First-principles data

We ran DFT-PBEsol on a Ni_Cr center in TaNb2CrN2 [P4/nmm] (site fraction 1/8) and found that its substitution energy is 0.9 eV.
When Ge substituting for Ga in MgGaAlO4 [C2/m] (1 in 6) is calculated with DFT-PBEsol (remark: doubtful: the cell isn't fully relaxed), the substitution energy is 2.7 eV.
When a substitutional vanadium impurity at the In site in YInO3 (yttrium indate) [P63cm] (site fraction 1/6) is calculated with DFT-HSE06, the substitution energy is -2.6 eV.
When a Si_Cr center in CrIr3 [Pm-3m] (site fraction 1/8) is calculated with DFT-r2SCAN, the substitution energy is 0.3 eV.
We ran r2SCAN+SOC on a Zr_W center (site 1 of 2) in TaW2MoP4 [P3m1] (site fraction 1/8) (remark: doubtful: it includes the strain energy of another functional's geometry) and found that its substitution energy is -2.0 eV.
We ran HSE06+D3(BJ) on a Br_S center (site 1 of 6) in Sb2S3 (antimony(III) sulfide) [P-1] (site fraction 1/24) (remark: doubtful: a missing or small moment may come from starting with too little spin, or none) and found that its substitution energy is 0.6 eV.
When a Mg_In center (site 1 of 2) in RbAcIn2Br6 [R3] (site fraction 1/6) is calculated with DFT-HSE06 (remark: doubtful: it includes the strain energy of another functional's geometry), the substitution energy is 0.1 eV.
When a Cr_Sn center in ilmenite-type zinc tin trioxide [R-3] (site fraction 1/8) is calculated with DFT-r2SCAN, the substitution energy is -0.6 eV.
We ran r2SCAN+D3(BJ)-ATM on a Ti_Nb center (site 3 of 5) in Nb2AsP [C2] (site fraction 1/16) (remark: doubtful) and found that its substitution energy is 0.0 eV.
When an As_N center (site 1 of 3) in Mg2LaTaN4 [Pmn21] (site fraction 1/16) is calculated with DFT-PBEsol, the substitution energy is 1.8 eV.
When a Cl_O center in ScO (scandium(II) oxide) [P63/mmc] (site fraction 1/18) is calculated with SevenNet-0 (machine-learned potential), the substitution energy is 4.5 eV.
When Ga substituting for Si in CaRuPtSi2 [I-4m2] (1 in 10) is calculated with optB88-vdW (remark: doubtful: it includes the strain energy of another functional's geometry), the substitution energy is 0.5 eV.
When a S_Te center in Cd2HgSe2Te [Imm2] (site fraction 1/5) is calculated with rev-vdW-DF2 (remark: doubtful: it includes the strain energy of another functional's geometry), the substitution energy is -0.5 eV.
We ran MACE-MPA-0+D3(BJ) (machine-learned potential) on an I_Se center in Ga2SeS [R3m] (site fraction 1/7) and found that its substitution energy is 0.3 eV.
We ran SCAN on a Cl_Te center (next to 6 Bi) in SnGeBi2Te5 [R3m] (site fraction 1/20) (remark: doubtful: it includes the strain energy of another functional's geometry) and found that its substitution energy is -0.6 eV.
When a Pt_Pd center in L21 TiPd2Sn (site fraction 1/16) is calculated with TM (remark: doubtful: it includes the strain energy of another functional's geometry), the substitution energy is -0.1 eV.
When S substituting for Se (site 1 of 4) in TaSe2 [P-6m2] (1 in 24) is calculated with optB88-vdW (remark: doubtful: it includes the strain energy of another functional's geometry), the substitution energy is -0.7 eV.
When a Sn_Al center in Ni4Cu3Al [Pmm2] (site fraction 1/4) is calculated with DFT-r2SCAN, the substitution energy is 1.9 eV.
When Sn substituting for Al in Au5Al2 [P-1] (1 in 8) is calculated with MACE-MPA-0 (machine-learned potential), the substitution energy is 0.7 eV.
We ran DFT-HSE06 on an In_Hg center in Cu2HgSiSeTe3 [Cm] (site fraction 1/4) (remark: doubtful: it includes the strain energy of another functional's geometry) and found that its substitution energy is 0.3 eV.
We ran PET-OMat-S (machine-learned potential) on Si substituting for Ga in Co5Ni2Ga [Amm2] (1 in 4) and found that its substitution energy is -0.7 eV.
We ran r2SCAN+SOC on a Cs_Rb center (8-fold site) in Rb4CdCl6 [R-3c] (site fraction 1/16) (remark: doubtful: it includes the strain energy of another functional's geometry) and found that its substitution energy is -0.1 eV.
We ran r2SCAN+SOC on Ge substituting for Sb in Hf3Ti7Ga3Sb3 [P-62m] (1 in 6) (remark: doubtful: it includes the strain energy of another functional's geometry) and found that its substitution energy is -0.5 eV.
We ran DFT-r2SCAN on Al substituting for Ga in Ba2PtPdGa6 [R-3m] (1 in 18) and found that its substitution energy is -0.1 eV.
We ran DFT-r2SCAN on a S_Te center in Ag2Te2Se [P-1] (site fraction 1/14) and found that its substitution energy is -0.1 eV.
When a Ni_Ru center in Mg3Ru2Ga3 [P-62m] (site fraction 1/6) is calculated with WC (remark: doubtful: it includes the strain energy of another functional's geometry), the substitution energy is 0.0 eV.
When an Y_Hf center in HfVMn4 [F-43m] (site fraction 1/4) is calculated with TM (remark: doubtful: it includes the strain energy of another functional's geometry), the substitution energy is 1.8 eV.
We ran r2SCAN+D3(BJ)-ATM on a Cd_Ga center in a sheet of GaSF (site fraction 1/12) (remark: doubtful: it includes the strain energy of another functional's geometry) and found that its substitution energy is 3.2 eV.
We ran DFT-r2SCAN on a Fe_Cu center (site 2 of 2) in Ni2Ag2Cu2Al9 [P3m1] (site fraction 1/6) and found that its substitution energy is -0.3 eV.
We ran r2SCAN+D3(BJ) on a P_S center (site 1 of 2) in AsS (arsenic(II) sulfide) [P212121] (site fraction 1/16) and found that its substitution energy is 1.6 eV.
When a Ta_Ni center (site 1 of 2) in alpha-nickel(II) molybdate [C2/m] (site fraction 1/4) is calculated with DFT-r2SCAN (remark: doubtful), the substitution energy is -3.0 eV.
When a Pb_Al center in ScIn2Al2N5 [Imm2] (site fraction 1/10) is calculated with DFT-r2SCAN, the substitution energy is 5.4 eV.